Computed values

| Formula | System | Theory | Remark | Result |
|---|---|---|---|---|
| homogeneous gas reaction in which GeH2Cl2 and SiH4 swap ligands to yield GeH3Cl and SiH3Cl | - | PW6B95-D3(BJ)//ωB97X-D3(BJ) | not checked against measurements | enthalpy of reaction at 298 K -15.9 kJ mol⁻¹ |
| gas-phase reaction W(OH)Cl4 + H2O → W(OH)2Cl3 + HCl | - | ωB97M-V//ωB97X-D3(BJ) | this method missed its lab check on transition metals' reaction enthalpies; strong spin-orbit coupling is left out | enthalpy of reaction at 298 K -12.5 kJ mol⁻¹; Gibbs free energy change for the reaction at 100 °C and 1 bar -10.0 kJ mol⁻¹; Gibbs free energy change for the reaction at 200 °C and 1 bar -9.7 kJ mol⁻¹; Gibbs free energy change for the reaction at 300 °C and 1 bar -9.4 kJ mol⁻¹; Gibbs free energy change for the reaction at 400 °C and 1 bar -9.4 kJ mol⁻¹ |
| protolysis of CpRh(CO)2 by CH3SH in the gas phase, giving Rh(CH3S)(CO)2 and cyclopentadiene | - | ωB97M-V//ωB97X-D3(BJ) | this method missed its lab check on transition metals' reaction enthalpies | enthalpy of reaction at 298 K 103.1 kJ mol⁻¹; Gibbs free energy change for the reaction at 100 °C and 1 bar 103.7 kJ mol⁻¹; Gibbs free energy change for the reaction at 200 °C and 1 bar 103.8 kJ mol⁻¹; Gibbs free energy change for the reaction at 300 °C and 1 bar 104.1 kJ mol⁻¹; Gibbs free energy change for the reaction at 400 °C and 1 bar 104.4 kJ mol⁻¹ |
| gas-phase protolysis RuCp2 + CH3C(O)OH → Ru(CH3C(O)O)Cp + CpH | - | r2SCAN-D4//ωB97X-D3(BJ) | the same calculation in ωB97M-V missed its lab check on transition metals' reaction enthalpies | enthalpy of reaction at 298 K 184.3 kJ mol⁻¹ |
| gas-phase activation of HBr by Ir(acac)(CO)2 to give the oxidative-addition product IrH(acac)Br(CO)2 | acac: acetylacetonate | r2SCAN-D4//ωB97X-D3(BJ) | the same calculation in ωB97M-V missed its lab check on transition metals' reaction enthalpies; the path may end in a higher isomer of the product | enthalpy of reaction at 298 K -66.5 kJ mol⁻¹ |
| homogeneous gas reaction in which ReCl5 and SiH2Cl2 swap ligands to yield ReHCl4 and SiHCl3 | - | ωB97M-V//ωB97X-D3(BJ) | not checked against measurements; strong spin-orbit coupling is left out | enthalpy of reaction at 298 K -40.2 kJ mol⁻¹; Gibbs free energy change for the reaction at 100 °C and 1 bar -45.3 kJ mol⁻¹; Gibbs free energy change for the reaction at 200 °C and 1 bar -46.6 kJ mol⁻¹; Gibbs free energy change for the reaction at 300 °C and 1 bar -47.9 kJ mol⁻¹; Gibbs free energy change for the reaction at 400 °C and 1 bar -49.2 kJ mol⁻¹ |
| homogeneous gas reaction in which HfH(CH3O)3 and AlH3 swap ligands to yield HfH2(CH3O)2 and AlH2(CH3O) | - | r2SCAN-D4//ωB97X-D3(BJ) | not checked against measurements | enthalpy of reaction at 298 K 47.6 kJ mol⁻¹ |
| gas-phase reaction Si(OCH3)4 + HCl → SiCl(OCH3)3 + CH3OH | - | ωB97M-V//ωB97X-D3(BJ) | - | enthalpy of reaction at 298 K 11.5 kJ mol⁻¹; Gibbs free energy change for the reaction at 100 °C and 1 bar 3.6 kJ mol⁻¹; Gibbs free energy change for the reaction at 200 °C and 1 bar 0.9 kJ mol⁻¹; Gibbs free energy change for the reaction at 300 °C and 1 bar -1.9 kJ mol⁻¹; Gibbs free energy change for the reaction at 400 °C and 1 bar -4.7 kJ mol⁻¹ |